First-principles data

1. β-Al0.75Ga1.25O3/β-Al0.5In0.25Ga1.25O3 on β-Al0.75Ga1.25O3(−201): a dielectric-dependent hybrid + SOC (remark: this method failed a lab check: barrier for holes) hole barrier from the first layer into the second -0.300 eV